* intermetallic Ti2PtNiAl2 (11-20) in P-6m2, #187, thickness t = 8.7 Å: DFT-LDA (remark: doubtful: it includes the strain energy of another functional's geometry) γ_surf 2.32 J/m2
* half-Heusler TiNiSb (1 1 0), thickness t = 8.3 Å: GGA-PBEsol DOS within ~0.2 eV of E_F 0.624 states/eV per atom